According to a mean-field microkinetic model on RPBE//rev-vdW-DF2 (worse than guessing on published processes), thermal ALD of Ni2Al3 on Al-terminated Ni2Al3(10-11) from NiCp2, then Al(N(CH3)2)3, then H2 (doses: 10 Pa for 2 s then 100 Pa for 10 s then 100 Pa for 10 s, with 5 s purges) (remark: this model missed its lab check; the model has no sink for the precursor's carbon, so any that stays limits growth; saturation is unsure, as dense layers rebuild the surface; no growth of Ni2Al3, with solid AlN favoured; that may be false, as this functional puts deposition too far uphill) has a net growth per cycle (GPC) of Al at 100 °C of 0.00 atoms/nm² and a net growth per cycle (GPC) of Ni at 100 °C of 0.00 atoms/nm². At the level of a mean-field microkinetic model on optB88-vdW//rev-vdW-DF2 (worse than guessing on published processes), thermal ALD of CuAl2 on Al/Cu-terminated θ-CuAl2(101) from Cu(hfac)(cod), then AlI3, then H2 (doses: 10 Pa for 2 s then 100 Pa for 10 s then 100 Pa for 10 s, with 5 s purges, cod: 1,5-cyclooctadiene, hfac: hexafluoroacetylacetonate) (remark: this model missed its lab check; the precursor already loosens a ligand as it lands; the model has no sink for the precursor's carbon, so any that stays limits growth; saturation is unsure, as dense layers rebuild the surface; no growth of CuAl2, with solid AlF3 favoured; that may be false, as this functional puts deposition too far uphill) shows a net growth per cycle (GPC) of Al at 100 °C of 0.00 atoms/nm², a net growth per cycle (GPC) of Cu at 100 °C of 0.00 atoms/nm², a net growth per cycle (GPC) of Al at 300 °C of -0.049 atoms/nm² and a net growth per cycle (GPC) of Cu at 300 °C of 0.00 atoms/nm². According to a mean-field microkinetic model on optB88-vdW//rev-vdW-DF2 (worse than guessing on published processes), thermal ALD of NiAl on Al/Ni-terminated NiAl(110) from Ni(iPr-amd)2, then AlH3(N(CH3)3) (doses: 10 Pa for 2 s then 100 Pa for 10 s, with 5 s purges, iPr-amd: N,N'-diisopropylacetamidinate) (remark: this model missed its lab check; the precursor already loosens a ligand as it lands; the model has no sink for the precursor's carbon, so any that stays limits growth; the cycles deposit an excess of the co-reactant's metal, off the film's composition; the amount may depend on the film's assumed reach; the co-reactant alone keeps depositing its own metal) has a net growth per cycle (GPC) of Al at 300 °C of 1.2e+07 atoms/nm², a net growth per cycle (GPC) of Ni at 300 °C of 6.1 atoms/nm², a net growth per cycle (GPC) of Al at 400 °C of 1.1e+07 atoms/nm² and a net growth per cycle (GPC) of Ni at 400 °C of 14 atoms/nm². According to a mean-field microkinetic model on r²SCAN+rVV10//rev-vdW-DF2 (worse than guessing on published processes), thermal ALD of CuAl on Al/Cu-terminated η2-CuAl(001) (axes b < c < a) from Cu(hfac)(vtms), then Al(N(CH3)2)3, then H2 (doses: 10 Pa for 2 s then 100 Pa for 10 s then 100 Pa for 10 s, with 5 s purges, hfac: hexafluoroacetylacetonate, vtms: vinyltrimethylsilane, SiC5H12) (remark: this model missed its lab check; the precursor already loosens a ligand as it lands; the model has no sink for the precursor's carbon, so any that stays limits growth; saturation is unsure, as dense layers rebuild the surface; no growth of CuAl, with solid Al2O3 favoured; that may be false, as this functional puts deposition too far uphill) has a net growth per cycle (GPC) of Al at 100 °C of 0.00 atoms/nm² and a net growth per cycle (GPC) of Cu at 100 °C of 0.00 atoms/nm². According to a mean-field microkinetic model on rev-vdW-DF2 (worse than guessing on published processes), thermal ALD, film: RuAl, starting surface: RuAl(100), Al-terminated, pulse sequence: RuCl₄, Al(CH₃)₃, H₂ (doses: 10 Pa for 2 s then 100 Pa for 10 s then 100 Pa for 10 s, with 5 s purges) (remark: this model missed its lab check; growth from the precursor alone may be false; saturation is unsure, as dense layers rebuild the surface; unlimited, CVD-like growth from an endless supply of gas, with solid C favoured; not yet steady) has a net growth per cycle (GPC) of Al at 300 °C of 3.0 atoms/nm² and a net growth per cycle (GPC) of Ru at 300 °C of 2.1 atoms/nm². At the level of a mean-field microkinetic model on optB88-vdW//rev-vdW-DF2 (worse than guessing on published processes), thermal ALD of ZrAl3 on Al-terminated D023-ZrAl3(110) from ZrCl4, then Al(N(CH3)2)3, then H2 (doses: 10 Pa for 2 s then 100 Pa for 10 s then 100 Pa for 10 s, with 5 s purges) (remark: this model missed its lab check; saturation is unsure, as dense layers rebuild the surface; no growth of ZrAl3, with solid ZrN favoured; that may be false, as this functional puts deposition too far uphill) shows a net growth per cycle (GPC) of Al at 100 °C of 0.00 atoms/nm² and a net growth per cycle (GPC) of Zr at 100 °C of 0.00 atoms/nm².